Simulation summary

Si DB (N_3 back-bonds) with added S, Si₃N₄ on polar GaN, near-interface, 1.0 Å deep in a-Si₃N₄ on N-face GaN (0001̄), interface 2 by hybrid DFT (HSE06) (remark: one site in one model; the site was built around H, so may be tight; a lower structure may be missing; the passivant also bonds to other atoms; its rebonding leaves an atom further out short of a bond; not checked against measurements) → S binding energy at fixed charge state q = +1 (free-atom reference, positive = bound) 2.51 eV, energy released on binding a free S atom when EF lies at the top of the GaN valence band 2.51 eV, energy released on binding a free S atom with the Fermi level in the middle of the GaN band gap 2.51 eV